Calculated properties

Crystal; Symmetry; Case; Functional; Remark; Directionally averaged hole effective mass (harmonic mean) [m₀]
HfSiO4 (hafnium silicate); Cmmm; at 6 GPa; SCAN; -; 1.664
RbAgO; I4/mmm; -; DFT-PBEsol; doubtful; 3.587